First-principles data

Experiment gives As2Te3 (monoclinic, C2/m) a band gap of 1.0 eV (0 K). We ran optB88-vdW on As2Te3 (P-1) and found that its computed largest Eg near the Fermi energy is 0.463 eV and its computed gap between the highest occupied and lowest unoccupied levels is 0.463 eV.
When a neutral aluminum-on-titanium antisite defect (AlTi) in ScTiAl6 intermetallic (P4/mmm) (64-atom cell, μi = μi(pure element)) is calculated with PBEsol, the defect formation energy is 1.9 eV.